Computed values

## pristine (0001) facet of α-phase Al2O3, reacted ZrCp(NMe2)3 (split into C6H18N3Zr (on Al and O) and C5H5 (on Al)), coverage 0.73 per nm²
r²SCAN on r²SCAN+rVV10 geometries results
remark: other products may be lower
adsorbate-induced vacuum level shift relative to the adsorbate-free surface: -0.16 eV

## gas-phase dissociative ionization e⁻ + In(OEt)3 → In(OEt)2 + OEt⁺ (rearranged) + 2 e⁻
r²SCAN-D4//ωB97X-D3(BJ) results
remark: not checked against measurements
0 K thermochemical limit for the reaction: 9.06 eV

## single Ni atom adsorbed on a two-monolayer pseudomorphic Ni film on Cu(111)
DFT (PBEsol) results
remark: the same calculation in r2SCAN+rVV10 missed its lab check on metal adatoms; the added element's arrangement is assumed
E_ads (vs. isolated atom, negative = bound): -4.270 eV

## Cu grown pseudomorphically on fcc Co(110), 1 monolayer
r²SCAN+rVV10 results
work function: 4.56 eV
nearest-neighbor distance from the first layer to substrate Co: 2.47 angstrom
q_Bader per atom (first layer): -0.06 e
unsigned Hirshfeld spin moment per atom in the outermost layer: 0.03 μ_B
d-band center of the top layer relative to the Fermi level: -2.51 eV